Compound & Symmetry & System & Method & Remark & Result \\
\hline
RuTlOCl$_4$ & - & neutral Tl vacancy (V$_{Tl}$) in a sheet, 28-atom simulation cell & HSE & - & density of electronic states g(E) within roughly 0.4 eV on either side of the Fermi level 0.295 states/eV per atom \\
YNb$_2$Pd$_9$ & No. 123 & neutral antisite Nb on the Pd sublattice (Nb$_{Pd}$) (site 3 of 4), 24-atom simulation cell & HSE & - & density of electronic states g(E) within roughly 0.4 eV on either side of the Fermi level 0.308 states/eV per atom \\
Nb$_2$Mo$_4$IrAl & No. 6 & - & HSE & - & density of electronic states g(E) within roughly 0.4 eV on either side of the Fermi level 0.790 states/eV per atom \\
CaTaPd6 & P4/mmm & neutral H interstitial, 32-atom cell & HSE & doubtful & density of electronic states g(E) within roughly 0.4 eV on either side of the Fermi level 0.141 states/eV per atom \\
Ti$_4$SiCN & No. 36 & - & HSEsol & - & density of electronic states g(E) within roughly 0.4 eV on either side of the Fermi level 0.313 states/eV per atom; E$_{mix}$ (ref. Ti$_4$SiN$_2$ and Ti$_4$SiC$_2$, both Cmcm) -16.47 meV/atom \\
zeta′-Au$_5$Sn & - & Pd-on-Sn substitution (Pd$_{Sn}$), site fraction 1/4 & HISS & doubtful & density of electronic states g(E) within roughly 0.4 eV on either side of the Fermi level 0.298 states/eV per atom \\
Hf$_2$NbAl & No. 123 & neutral antisite Nb on the Al sublattice (Nb$_{Al}$), 32-atom simulation cell & r²SCAN+rVV10 & - & density of electronic states g(E) within roughly 0.4 eV on either side of the Fermi level 0.952 states/eV per atom \\
TaNb$_2$W$_4$Mo & No. 47 & Ti-on-Nb substitution (Ti$_{Nb}$), site fraction 1/8 & r²SCAN & - & density of electronic states g(E) within roughly 0.4 eV on either side of the Fermi level 0.577 states/eV per atom \\